triclinic C7H9LiO9S (P-1, triclinic) by r2SCAN+rVV10 → mn* at 11° to the bc-plane normal 4.9 m0, me* at 5° from b 9.2 m0
LaGeS3 (P21/c) by r2SCAN meta-GGA → mean Bader charge on lanthanum atoms 1.99 e, mean Bader charge on germanium atoms 1.04 e, mean Bader charge on sulfur atoms -1.01 e
monoclinic Na2HgNiF6 (P21/c, monoclinic) by r2SCAN+U → average spin moment per Ni atom including induced moments 2 μ_B
Ca2Pd3AgSb4 (P-4m2) by r2SCAN meta-GGA → volume 23.1 Å³ per atom
monoclinic C2H4CdIN5 (P21/c, monoclinic) by HSE06 hybrid DFT → calculated band-gap energy 4.54 eV
hexagonal Ca6AuSb2 (P-62m, hexagonal) by r2SCAN+rVV10 → small-sphere absorption in water over the 400–700 nm range 19 μm²/μm³, small-sphere absorption in water over the 700–1350 nm range 7.7 μm²/μm³
HfMo (Imma) by r2SCAN meta-GGA → N(EF) including spin-orbit coupling 0.83 per eV per atom
Ba4NiFe3O12 (R-3m) by r2SCAN+U → average atomic basin volume of barium from Bader analysis 21.2 Å^3, average atomic basin volume of nickel from Bader analysis 6.5 Å^3, average atomic basin volume of iron from Bader analysis 6.9 Å^3, average atomic basin volume of oxygen from Bader analysis 12.1 Å^3
tetragonal LaNiBi2 (P4/nmm, tetragonal) by r2SCAN+rVV10 → ⟨ε2^inter⟩ (800–2500 nm) 29
orthorhombic Cs2Mg3SiAs4 (C222, orthorhombic) by r2SCAN+rVV10 → incompressibility 28 GPa
tetragonal RuAl8 (I4/mmm, tetragonal) by r2SCAN meta-GGA → unscreened Drude plasma frequency ħω_p 6.20 eV, lowest bare plasma energy over all polarisations 5.61 eV, lowest plasmon frequency 17.28 eV, plasmonic FOM (−Re ε/Im ε) at 633 nm 0.51, solar absorptance αs (opaque) 26 %, VLT (10 nm film) 14 %
rhombohedral ZnTiSn(PO4)3 (R3c, rhombohedral) by r2SCAN+U shifted to the HSE06 gap → RI (long-wavelength limit) 1.70, electronic contribution to the dielectric constant 2.88, optical constant n at 589 nm 1.72, static electronic birefringence 0.030, birefringence at 589 nm 0.031, direct absorption onset at α = 1 μm⁻¹ 2.97 eV